Relaxed structures from a DFT study of these cases:
- N on O's site with added H near the interface of amorphous Al2O3 on amorphous InGa3Zn2O8
- N on O's site near the interface of amorphous Al2O3 on amorphous InGa3Zn2O8

They can include metastable forms and reference structures, such as a clean host or a free molecule. Learned potentials proposed many of the starting structures, and made any amorphous part.

A periodic cell (Al52Ga30HIn10NO157Zn20, charge +4), relaxed in r2SCAN:
271
Lattice="11 0 0 0 11 0 0 0 25.3497" pbc="T T T"
Ga 8.258 3.914 0.22
O 7.788 9.401 0.218
O 0.276 9.899 0.276
In 2.499 3.86 0.395
O 5.475 7.101 0.457
Zn 7.375 0.333 0.62
Zn 3.655 0.686 0.729
Ga 9.534 9.134 0.893
Ga 5.504 5.21 0.966
Ga 3.404 7.263 1.007
O 8.852 5.481 1.076
O 5.87 3.245 1.182
O 3.64 5.401 1.191
In 10.909 6.197 1.237
O 1.485 7.708 1.218
O 9.008 2.827 1.531
Zn 10.942 2.886 1.63
O 0.397 1.02 1.725
O 3.027 2.304 1.711
Zn 1.457 9.653 1.868
O 3.259 10.221 1.903
O 8.949 10.582 2.089
O 6.229 0.44 2.235
O 0.68 4.501 2.325
O 9.782 7.819 2.292
Zn 8.191 6.447 2.649
Ga 6.045 2.201 2.651
O 5.973 5.563 2.803
O 3.93 7.786 2.757
O 7.157 8.041 2.968
Ga 10.272 0.411 3.053
Zn 8.774 3.739 3.154
Ga 5.58 7.324 3.447
In 7.268 10.036 3.408
Ga 2.811 2.044 3.486
O 0.333 9.849 3.538
Ga 3.86 9.982 3.584
O 7.311 2.635 3.915
O 4.632 2.662 3.888
Zn 4.707 4.703 3.946
O 0.85 6.76 3.885
Ga 10.611 8.104 3.909
Ga 1.162 4.859 4.061
O 10.001 1.854 4.201
O 8.787 5.32 4.165
Zn 2.708 7.162 4.217
O 2.924 0.461 4.398
O 5.442 9.682 4.451
O 1.698 2.996 4.563
O 3.011 5.263 4.66
O 8.579 10.722 4.902
O 2.955 8.893 5.017
Zn 1.504 10.244 5.015
Ga 8.294 1.576 5.106
O 5.224 7.131 5.282
Ga 5.408 2.549 5.588
O 10.043 8.156 5.633
Zn 10.848 2.788 5.728
O 5.899 4.327 5.757
O 0.402 4.734 5.808
O 6.578 1.202 5.958
In 7.931 4.884 6
Ga 4.588 8.755 5.998
O 8.786 2.887 6.418
In 2.369 4.057 6.511
Zn 10.684 6.424 6.524
Zn 4.898 5.852 6.697
In 9.072 9.645 6.664
O 3.964 2.401 6.798
O 0.963 10.541 6.782
Zn 2.44 0.848 7.016
O 4.435 10.438 6.956
O 7.069 9.263 7.226
Ga 6.224 10.888 7.18
O 1.132 2.413 7.271
O 9.034 5.898 7.367
O 1.193 7.245 7.403
O 3.443 5.226 7.778
O 4.329 8.018 7.825
Ga 0.903 8.982 7.754
O 9.049 0.357 7.908
O 6.241 5.98 8.096
In 8.18 2.214 8.39
Ga 4.553 1.983 8.527
Zn 2.721 6.867 8.523
O 6.216 1.178 8.588
O 10.154 9.078 8.567
Ga 3.946 9.746 8.693
In 6.383 7.922 8.803
O 3.289 0.718 8.933
Ga 0.53 2.599 9
O 2.188 9.269 9.027
Zn 9.082 5.118 9.099
O 7.436 3.919 9.346
O 9.864 3.244 9.371
Ga 5.844 4.786 9.44
Ga 9.778 10.877 9.604
O 4.601 3.365 9.728
O 1.653 3.867 9.747
O 5.52 9.655 9.692
O 0.307 0.943 9.845
Ga 9.725 8.003 10.086
Zn 1.857 10.914 10.123
O 10.342 6.286 10.175
O 7.945 7.562 10.162
Zn 6.577 0.151 10.392
O 8.376 0.973 10.387
O 2.439 6.841 10.707
Ga 3.065 3.283 10.758
O 5.578 6.04 10.825
O 10.153 9.595 11.054
In 0.853 5.331 11.193
In 9.239 2.651 11.427
O 2.795 9.873 11.432
Zn 7.554 6.21 11.542
O 2.633 1.7 11.598
Ga 3.988 6.154 11.698
Zn 3.907 0.181 12.034
O 5.673 0.609 12.008
Ga 2.28 8.276 12.012
O 0.136 3.482 12.074
O 8.299 4.457 12.073
O 3.085 4.585 12.087
O 5.708 3.564 12.204
O 10.251 1.113 12.683
Ga 1.058 1.694 12.654
Ga 10.775 10.045 12.784
O 3.702 7.486 12.949
N 5.24 2.918 13.116
O 0.758 8.384 13.082
O 7.71 7.376 13.192
O 0.545 5.779 13.293
O 1.339 10.969 13.467
Ga 6.304 1.23 13.629
O 7.979 2.117 13.703
Zn 3.484 3.579 13.802
Al 8.098 3.978 13.76
Al 0.298 4.139 13.847
H 7.546 6.579 13.774
O 1.594 2.848 13.995
O 9.569 10.1 14.168
Ga 7.069 8.693 14.316
Al 0.547 7.162 14.408
O 6.67 10.456 14.352
Ga 9.452 1.054 14.534
O 9.683 3.968 14.465
O 7.043 5.128 14.489
Al 3.716 7.495 14.766
O 4.108 5.671 14.996
O 5.654 7.645 15.101
O 3.228 9.29 15.101
Al 1.877 10.524 15.103
O 2.045 6.859 15.27
O 5.575 1.492 15.397
Al 5.779 5.662 15.555
O 10.23 7.57 15.554
O 10.672 1.948 15.767
O 3.243 3.447 15.776
O 0.843 4.326 15.799
Al 9.753 9.402 15.813
O 2.418 0.955 15.92
Al 1.56 2.483 15.872
Al 2.539 5.208 15.911
O 8.026 8.489 16.039
Al 6.553 0.144 16.101
O 8.495 0.202 16.112
O 0.505 9.88 16.066
Al 10.003 3.664 16.252
Al 4.718 2.685 16.428
O 5.774 4.113 16.631
Al 8.89 6.928 16.606
O 8.312 2.93 16.661
O 9.096 5.191 16.711
Al 3.92 9.439 16.737
O 5.6 9.836 16.734
Al 6.152 8.129 16.919
O 6.855 6.373 16.989
Al 7.455 4.404 17.161
O 4.204 7.722 17.158
Al 8.389 1.393 17.427
O 2.644 5.378 17.656
O 2.814 10.233 17.717
O 6.736 1.008 17.769
O 1.623 2.582 17.819
Al 1.057 9.678 17.805
O 4.281 1.877 17.955
O 10.409 3.505 18.132
Al 2.673 0.991 18.212
O 1.473 7.974 18.166
Al 2.965 7.036 18.256
O 10.287 9.194 18.293
Al 1.327 4.369 18.409
O 9.052 6.93 18.497
O 0.864 0.29 18.581
O 0.209 5.745 18.61
O 6.762 8.352 18.565
O 9.44 0.987 18.702
Al 0.011 1.889 18.655
O 7.689 4.8 18.896
Al 9.572 5.009 18.853
Al 7.266 6.668 18.899
Al 10.871 7.486 18.933
Al 5.643 1.593 19.045
Al 9.558 10.357 19.453
O 4.616 9.184 19.759
Al 6.336 9.635 19.793
O 3.521 6.733 19.893
O 2.936 0.709 20.017
O 6.222 2.877 20.142
O 1.951 4.215 20.116
O 6.025 6.304 20.099
O 8.057 9.987 20.197
O 5.951 0.418 20.301
O 0.469 1.949 20.347
Al 1.129 0.197 20.505
O 1.866 9.511 20.514
Al 6.14 4.602 20.62
O 9.753 4.814 20.614
O 0.066 7.432 20.694
Al 4.919 7.642 20.842
Al 3.536 10.14 20.786
Al 2.976 5.433 20.901
O 10.47 10.494 20.895
Al 1.37 3.016 21.309
O 4.411 4.487 21.392
O 6.376 8.663 21.412
Al 6.743 1.643 21.517
Al 0.034 5.799 21.54
Al 1.619 8.093 21.576
O 1.8 6.249 21.935
O 3.526 8.392 21.925
Al 7.757 9.617 21.92
O 8.382 2.372 21.959
O 7.237 4.862 22.038
Al 8.919 4.22 22.095
O 1.165 0.33 22.328
O 2.69 2.48 22.376
O 0.385 4.009 22.355
O 4.011 10.942 22.452
Al 10.71 10.233 22.646
O 7.066 0.111 22.687
Al 4.207 3.294 22.669
O 5.687 2.363 22.802
O 9.791 5.958 22.836
O 9.177 9.084 22.799
O 5.101 6.621 22.855
Al 2.603 0.817 23.08
O 0.808 8.781 23.076
Al 6.573 5.838 23.364
Al 4.208 7.997 23.488
Al 5.449 10.851 23.49
Al 8.818 1.779 23.582
Al 9.293 7.464 23.566
O 10.095 0.585 23.932
O 9.327 3.607 23.942
O 7.586 7.161 23.978
Al 0.088 4.02 24.063
O 5.434 9.175 24.089
O 4.138 3.495 24.422
O 2.227 0.54 24.749
Al 5.778 2.613 24.733
O 6.616 4.631 24.73
O 2.914 7.969 24.658
O 7.566 1.97 24.837
Al 1.081 8.362 24.803
O 5.235 0.854 24.942
O 0.658 2.641 25.043
O 0.948 5.214 24.996
O 10.283 7.7 25.019
Al 6.605 8.225 25.034
Al 0.509 0.762 25.235

A periodic cell (Al52Ga30HIn10NO157Zn20, charge +4), relaxed in r2SCAN:
271
Lattice="11 0 0 0 11 0 0 0 25.3497" pbc="T T T"
O 7.874 9.373 0.21
Ga 8.341 3.917 0.276
O 0.315 9.911 0.299
In 2.564 3.874 0.395
Zn 7.515 0.307 0.618
O 5.589 7.146 0.604
Zn 3.662 0.65 0.679
Ga 5.557 5.211 0.946
Ga 9.602 9.104 0.914
Ga 3.451 7.303 1.02
O 8.955 5.484 1.113
O 5.871 3.198 1.179
O 3.698 5.43 1.191
In 10.996 6.196 1.239
O 1.535 7.72 1.226
O 9.009 2.831 1.622
O 3.049 2.28 1.659
Zn 10.954 2.894 1.678
O 3.313 10.098 1.745
O 0.417 1.019 1.765
Zn 1.469 9.676 1.912
O 6.255 0.361 2.131
O 8.992 10.563 2.109
O 0.765 4.493 2.341
O 9.86 7.796 2.317
Ga 6.021 2.096 2.603
Zn 8.305 6.404 2.726
O 6.013 5.5 2.792
O 3.966 7.797 2.784
Ga 10.301 0.397 3.099
O 7.247 7.99 3.062
Zn 8.681 3.66 3.286
Ga 2.795 2.004 3.428
Ga 5.637 7.26 3.373
In 7.276 10.011 3.378
Ga 3.877 9.885 3.459
O 0.36 9.836 3.587
O 4.622 2.552 3.85
Zn 4.722 4.581 3.851
O 0.927 6.739 3.935
Ga 10.683 8.087 3.948
O 7.237 2.453 3.957
Ga 1.245 4.836 4.08
O 2.879 0.358 4.155
O 9.969 1.825 4.264
O 8.721 5.249 4.289
Zn 2.783 7.152 4.28
O 5.442 9.796 4.408
O 1.731 2.953 4.563
O 3.095 5.227 4.713
O 8.538 10.676 4.931
O 2.975 8.906 5.037
Zn 1.597 10.309 5.073
Ga 8.275 1.518 5.198
O 5.215 7.214 5.202
Ga 5.439 2.464 5.546
O 5.85 4.273 5.623
O 10.015 8.027 5.646
Zn 10.71 2.88 5.766
O 0.49 4.691 5.829
Ga 4.659 8.855 5.954
In 7.767 4.987 6.15
O 6.636 1.243 6.228
Zn 4.77 5.831 6.41
O 8.749 2.896 6.467
In 2.409 3.861 6.508
Zn 10.633 6.29 6.522
In 8.952 9.518 6.621
O 3.995 2.421 6.747
O 0.56 10.356 6.659
O 4.495 10.427 7.016
O 6.947 9.109 7.181
O 0.895 2.422 7.388
Ga 6.28 10.815 7.388
Zn 1.667 0.642 7.521
O 9.069 5.793 7.499
O 1.107 7.073 7.524
O 6.251 5.957 7.715
Ga 0.736 8.812 7.697
O 3.582 5.087 7.791
O 4.155 7.994 7.779
O 8.637 0.217 8.013
In 7.906 2.203 8.345
Ga 4.388 1.873 8.452
Zn 2.741 6.747 8.458
O 9.987 8.974 8.494
Ga 3.792 9.723 8.66
O 6.044 1.112 8.769
In 6.113 7.787 8.761
O 3.054 0.704 8.876
O 1.972 9.401 8.89
Ga 5.382 4.783 8.97
Ga 0.207 2.598 9.113
O 7.039 3.918 9.17
Zn 8.713 5.011 9.2
O 9.5 3.09 9.552
Ga 9.492 10.743 9.641
O 4.385 3.246 9.689
O 5.364 9.6 9.677
O 0.053 0.813 9.761
O 1.429 3.812 9.8
Ga 9.497 7.841 9.88
O 5.02 6.214 10.141
O 7.706 7.506 10.085
Zn 1.706 10.921 10.229
O 10.02 6.153 10.301
Zn 6.237 0.111 10.54
O 8.161 0.672 10.663
Ga 2.896 3.155 10.739
O 2.169 6.798 10.672
O 9.905 9.36 10.99
In 0.685 5.287 11.141
O 2.828 9.776 11.276
O 2.305 1.588 11.48
Ga 3.827 6.155 11.498
In 9.125 2.258 11.624
Zn 7.573 6.703 11.803
Ga 2.11 8.284 11.905
O 3.125 4.489 12.033
H 9.252 4.953 12.002
O 5.262 0.854 12.095
O 10.702 3.568 12.08
O 8.304 4.932 12.197
Zn 3.567 0.1 12.434
O 5.748 5.495 12.521
O 3.567 7.455 12.834
Ga 9.873 9.135 12.818
Ga 1.067 1.418 12.858
O 10.252 1.009 13.003
O 8.245 8.112 13.007
O 0.583 8.286 13.013
N 5.864 4.479 13.206
O 7.667 2.448 13.251
O 0.569 5.653 13.259
Ga 6.31 1.22 13.513
O 1.946 10.96 13.561
Zn 3.857 4.009 13.748
Al 0.143 4.04 13.812
Al 7.92 4.182 13.803
O 1.409 2.792 13.98
Al 0.626 7.039 14.313
Ga 7.184 8.801 14.33
O 6.689 10.549 14.283
O 9.699 9.914 14.489
O 9.54 3.974 14.558
Al 3.781 7.531 14.629
Ga 9.759 0.788 14.815
O 7.486 5.621 14.829
O 4.208 5.747 14.976
O 5.758 7.703 15.006
O 3.433 9.262 15.124
O 5.586 1.642 15.234
O 2.114 6.873 15.195
Al 2.113 10.491 15.226
O 10.252 7.329 15.385
O 3.286 3.503 15.559
Al 5.85 5.869 15.658
Al 1.562 2.548 15.829
O 0.829 4.353 15.783
Al 8.67 6.585 15.85
O 10.717 1.95 15.947
Al 2.525 5.23 15.865
Al 6.534 0.287 16.035
O 8.351 0.497 16.005
O 2.43 1.014 16.049
O 8.101 8.364 16.012
O 0.73 9.712 16.047
Al 10.029 9.025 16.073
Al 4.753 2.804 16.335
Al 9.983 3.723 16.355
O 5.838 4.212 16.511
O 5.752 9.854 16.679
O 8.28 3.061 16.779
Al 4.097 9.35 16.78
O 9.133 5.296 16.934
Al 6.41 8.205 16.966
O 6.843 6.42 17.131
O 4.344 7.669 17.199
Al 7.437 4.513 17.318
Al 8.327 1.495 17.464
O 2.696 5.362 17.598
O 2.939 10.225 17.631
O 6.672 1.07 17.757
O 4.311 2.01 17.847
O 1.664 2.648 17.775
Al 1.21 9.651 17.799
Al 2.715 1.048 18.027
O 10.256 9.163 18.044
O 10.426 3.528 18.175
Al 3.021 7.007 18.227
O 1.526 7.971 18.206
Al 1.375 4.375 18.431
O 0.931 0.268 18.492
O 9.482 0.955 18.599
Al 0.051 1.891 18.573
O 0.287 5.75 18.593
O 6.949 8.474 18.6
Al 9.623 5.088 18.946
O 7.656 4.833 19.045
Al 10.906 7.434 19.002
Al 5.574 1.655 19.05
Al 7.411 6.791 19.053
O 9.152 6.902 19.077
Al 9.594 10.337 19.361
O 4.695 9.236 19.668
O 3.039 0.802 19.846
Al 6.419 9.722 19.8
O 3.556 6.734 19.854
O 6.253 2.887 20.137
O 2.016 4.231 20.121
O 6.07 6.398 20.142
O 8.116 10.141 20.227
O 5.889 0.446 20.294
O 0.547 1.942 20.259
Al 1.22 0.205 20.42
O 2.074 9.574 20.53
Al 6.265 4.654 20.58
O 9.915 4.738 20.662
O 0.28 7.438 20.726
Al 4.938 7.727 20.709
Al 3.7 10.329 20.657
O 10.61 10.378 20.749
Al 3.061 5.442 20.912
Al 1.429 2.992 21.287
O 4.513 4.525 21.364
O 6.423 8.71 21.373
Al 6.779 1.673 21.526
Al 0.168 5.787 21.587
Al 1.794 8.111 21.586
O 3.672 8.25 21.924
Al 7.81 9.638 21.927
O 8.44 2.364 21.96
O 7.34 4.878 22.032
O 1.921 6.223 21.998
Al 9.011 4.212 22.107
O 1.197 0.407 22.232
O 2.8 2.477 22.317
O 0.495 3.963 22.398
O 4.049 10.931 22.393
Al 10.8 10.234 22.565
O 7.077 0.116 22.668
Al 4.283 3.354 22.665
O 9.261 9.086 22.742
O 5.763 2.421 22.806
O 9.895 5.961 22.844
Al 2.642 0.824 23.036
O 0.931 8.841 23.063
O 5.144 6.44 23.192
Al 6.696 5.784 23.417
Al 4.29 7.899 23.515
Al 5.471 10.801 23.473
Al 8.875 1.779 23.587
Al 9.379 7.473 23.553
O 10.156 0.575 23.889
O 9.38 3.603 23.959
O 7.682 7.153 23.98
Al 0.148 3.994 24.089
O 5.505 9.13 24.067
O 4.196 3.513 24.421
O 2.228 0.536 24.69
Al 5.818 2.577 24.735
O 2.977 7.988 24.666
O 7.625 1.927 24.847
O 6.736 4.609 24.795
Al 1.155 8.402 24.805
O 5.216 0.847 24.872
O 1.013 5.196 25.004
O 10.37 7.713 25.003
Al 6.675 8.199 25.039
O 0.663 2.627 25.097
Al 0.535 0.762 25.247

A periodic cell (Al52Ga30HIn10NO157Zn20, charge +2), relaxed in r2SCAN:
271
Lattice="11 0 0 0 11 0 0 0 25.3497" pbc="T T T"
O 7.876 9.355 0.211
Ga 8.354 3.921 0.294
O 0.314 9.902 0.305
In 2.564 3.864 0.407
Zn 7.528 0.289 0.627
Zn 3.654 0.63 0.678
O 5.612 7.163 0.66
Ga 5.559 5.212 0.947
Ga 9.602 9.084 0.923
Ga 3.453 7.31 1.023
O 8.971 5.48 1.135
O 5.858 3.173 1.18
O 3.701 5.435 1.165
In 0.009 6.187 1.246
O 1.534 7.716 1.218
O 9.009 2.821 1.627
O 3.039 2.256 1.662
Zn 10.955 2.875 1.689
O 3.31 10.075 1.743
O 0.4 0.998 1.774
Zn 1.46 9.672 1.927
O 6.263 0.335 2.134
O 8.993 10.545 2.116
O 0.79 4.471 2.326
O 9.871 7.783 2.326
Ga 6.03 2.073 2.606
O 6.01 5.483 2.794
Zn 8.318 6.374 2.768
O 3.957 7.781 2.793
Ga 10.295 0.371 3.13
O 7.265 7.964 3.102
Zn 8.697 3.613 3.32
Ga 2.806 1.982 3.439
Ga 5.638 7.25 3.371
In 7.281 9.991 3.403
Ga 3.863 9.848 3.466
O 0.367 9.817 3.609
O 4.634 2.523 3.851
Zn 4.752 4.558 3.886
O 0.945 6.712 3.901
O 7.253 2.409 3.956
Ga 10.699 8.058 3.963
O 2.861 0.324 4.146
Ga 1.258 4.805 4.077
O 9.966 1.819 4.28
O 8.713 5.205 4.316
Zn 2.796 7.12 4.317
O 5.437 9.744 4.396
O 1.734 2.931 4.558
O 3.099 5.195 4.701
O 8.588 10.64 4.928
O 2.971 8.887 5.049
Zn 1.602 10.299 5.126
Ga 8.273 1.476 5.23
O 5.188 7.18 5.199
Ga 5.452 2.426 5.554
O 5.868 4.237 5.628
O 10.012 7.958 5.645
Zn 10.688 2.871 5.808
O 0.491 4.67 5.819
Ga 4.657 8.823 5.975
O 6.62 1.152 6.17
In 7.777 4.952 6.205
Zn 4.773 5.811 6.436
O 8.732 2.843 6.509
In 2.407 3.84 6.525
Zn 10.669 6.26 6.586
In 8.998 9.479 6.641
O 4.001 2.409 6.729
O 0.511 10.269 6.674
O 4.523 10.402 7.01
O 6.982 9.072 7.19
O 0.894 2.412 7.395
Ga 6.308 10.778 7.411
O 9.107 5.73 7.532
O 1.195 7.019 7.53
Zn 1.509 0.571 7.66
O 6.269 5.934 7.712
Ga 0.746 8.731 7.75
O 3.586 5.065 7.783
O 4.168 7.981 7.796
O 8.648 0.182 8.01
Ga 4.376 1.862 8.434
In 7.947 2.185 8.454
O 9.99 8.886 8.512
Zn 2.795 6.699 8.625
O 6.051 1.124 8.736
Ga 3.804 9.721 8.657
In 6.121 7.763 8.79
O 3.064 0.68 8.86
O 1.974 9.421 8.889
Ga 5.406 4.773 9.004
Ga 0.254 2.646 9.141
O 7.07 3.928 9.199
Zn 8.716 5.064 9.289
O 0.118 0.79 9.636
O 9.554 3.132 9.574
O 5.413 9.629 9.646
O 4.415 3.229 9.675
Ga 9.505 10.777 9.653
O 1.497 3.85 9.769
Ga 9.456 7.825 9.953
O 4.935 6.236 10.083
O 7.692 7.335 10.118
Zn 1.754 10.938 10.277
O 10.083 6.165 10.351
Zn 6.238 0.168 10.539
O 8.174 0.831 10.569
O 2.224 6.793 10.679
Ga 2.944 3.199 10.756
O 9.817 9.407 10.98
In 0.774 5.31 11.18
O 2.86 9.768 11.285
O 2.327 1.614 11.448
In 9.124 2.396 11.66
Ga 4.079 6.12 11.703
Zn 7.365 6.595 11.901
Ga 2.131 8.254 11.889
H 9.252 5.081 12.027
O 5.269 0.863 12.094
O 10.874 3.518 12.066
O 3.148 4.504 12.062
O 8.338 4.778 12.115
Zn 3.572 0.11 12.455
O 5.754 5.745 12.689
Ga 1.053 1.5 12.808
Ga 9.834 9.14 12.814
O 10.257 1.034 12.926
O 3.54 7.498 12.879
O 8.21 8.123 12.949
O 0.557 8.306 12.979
O 0.521 5.686 13.285
O 7.788 2.335 13.362
O 1.927 0.018 13.525
Ga 6.311 1.253 13.522
N 5.908 4.423 13.517
Zn 4.002 3.963 13.742
Al 0.166 4.053 13.828
Al 7.873 4.167 13.792
O 1.423 2.796 14.001
Al 0.575 7.088 14.326
Ga 7.16 8.784 14.303
O 6.667 10.543 14.26
O 9.685 9.985 14.442
O 9.547 3.92 14.519
Ga 9.691 0.885 14.729
Al 3.723 7.555 14.681
O 7.676 5.719 14.778
Al 5.862 5.65 15.029
O 4.077 5.799 14.984
O 5.752 7.655 14.98
O 3.392 9.307 15.132
O 5.58 1.63 15.248
O 2.033 6.942 15.244
Al 2.066 10.528 15.182
O 10.221 7.404 15.412
O 3.284 3.503 15.564
Al 1.573 2.562 15.821
O 0.822 4.362 15.773
Al 2.519 5.255 15.828
O 10.698 1.958 15.941
Al 8.639 6.662 15.948
Al 6.532 0.258 16.014
O 8.343 0.522 15.982
O 8.075 8.455 15.99
Al 9.967 9.105 16.035
O 0.694 9.763 16.03
O 2.418 1.013 16.055
Al 4.776 2.853 16.31
Al 9.973 3.738 16.326
O 5.86 4.268 16.394
O 5.721 9.843 16.645
O 8.262 3.109 16.784
Al 4.062 9.406 16.781
O 9.194 5.311 16.943
Al 6.297 8.117 16.895
O 7.004 6.456 17.144
Al 7.408 4.609 17.249
O 4.304 7.719 17.184
Al 8.317 1.529 17.429
O 2.652 5.376 17.576
O 2.922 10.256 17.678
O 6.683 1.042 17.762
O 4.329 2.05 17.837
O 1.662 2.65 17.77
Al 1.179 9.683 17.766
Al 2.716 1.083 18.008
O 10.232 9.202 18.039
O 10.455 3.556 18.165
Al 2.983 7.02 18.179
O 1.502 8.012 18.21
Al 1.343 4.387 18.404
O 0.9 0.276 18.505
O 6.873 8.49 18.547
O 9.461 0.998 18.59
Al 0.044 1.907 18.555
O 0.289 5.782 18.642
Al 9.607 5.11 18.906
Al 5.594 1.674 19.025
O 7.637 4.832 19.023
Al 7.399 6.825 18.985
Al 10.886 7.472 18.996
O 9.141 6.932 19.083
Al 9.586 10.377 19.337
O 4.665 9.265 19.659
Al 6.4 9.734 19.747
O 3.008 0.862 19.842
O 3.542 6.741 19.803
O 6.263 2.886 20.145
O 2.015 4.222 20.098
O 6.071 6.417 20.121
O 8.095 10.165 20.193
O 5.831 0.453 20.285
O 0.52 1.955 20.255
Al 1.205 0.222 20.413
Al 6.305 4.674 20.534
O 9.894 4.756 20.638
Al 4.918 7.744 20.64
O 2.102 9.616 20.58
Al 3.719 10.414 20.619
O 0.265 7.49 20.728
O 10.592 10.391 20.744
Al 3.057 5.446 20.866
Al 1.42 3 21.269
O 6.407 8.721 21.339
O 4.517 4.551 21.354
Al 6.764 1.681 21.527
Al 0.144 5.815 21.537
Al 1.803 8.121 21.576
O 3.683 8.159 21.92
Al 7.796 9.643 21.886
O 8.436 2.362 21.97
O 7.346 4.876 22.027
O 1.897 6.209 21.953
Al 9.027 4.211 22.093
O 1.172 0.435 22.235
O 2.793 2.497 22.32
O 0.449 3.939 22.382
O 4.033 10.931 22.39
O 7.055 0.112 22.646
Al 10.793 10.238 22.552
Al 4.282 3.382 22.661
O 9.242 9.092 22.725
O 5.756 2.433 22.811
O 9.896 5.971 22.826
Al 2.628 0.836 23.03
O 0.929 8.85 23.064
O 5.135 6.374 23.332
Al 6.71 5.758 23.427
Al 9.377 7.48 23.538
Al 4.292 7.857 23.513
Al 5.459 10.778 23.461
Al 8.873 1.784 23.596
O 10.144 0.569 23.901
O 9.375 3.605 23.975
O 7.685 7.14 23.978
Al 0.15 3.982 24.081
O 5.506 9.104 24.051
O 4.19 3.496 24.426
O 2.22 0.53 24.686
Al 5.808 2.553 24.738
O 2.98 7.992 24.664
O 7.617 1.902 24.849
O 6.755 4.601 24.821
Al 1.154 8.403 24.803
O 5.205 0.823 24.863
O 1.015 5.185 24.998
O 10.367 7.709 24.995
Al 6.675 8.183 25.036
O 0.657 2.617 25.101
Al 0.527 0.751 25.251
